Computed values

[rev-vdW-DF2//r2SCAN+rVV10] otherwise H-covered Si (001)-2×1 surface with −3.0% in-plane lattice strain, reaction Cl* + H* → HCl(g) (recombinative desorption; both atoms leave one Si atom) with both atoms from the first of two neighbouring top atoms that aren't dimerised (SiH-Cl and SiH-H), surface supercell of 2.22 nm² (remark: r2SCAN+rVV10 missed its lab check on barriers): barrier height = 2.33 eV, activation energy of the reverse reaction starting from the adsorbed products = 0.47 eV
[ωB97M-V//r2SCAN+rVV10] amorphous SiO2 with 1.4 free OH per nm², ligand transfer O* + SF4 → O-SF3* + F*, which hands F to a top Si atom (originally bonded to 4 O), 1.45 nm² cell (remark: not checked against measurements; one patch of a glass that a learned potential made; the site is in a strained three-membered ring; the surface is metastable, as it has a lower form): activation energy from the adsorbed state = 0.52 eV, energy of the transition state relative to the isolated reactants = 0.04 eV, highest overall barrier between any state and a later state on the energy profile = 0.56 eV